{"formula": "CoZn2", "sg": "P-3m1", "xc": "HSE06 hybrid DFT", "net magnetization [μB per atom]": 0.64}
{"formula": "spinel MgV2O4", "sg": "Fd-3m", "case": "-0.8% uniaxial strain along [001]", "xc": "HSE06 hybrid DFT", "remark": "not the ground state", "net magnetization [μB per atom]": 0.57}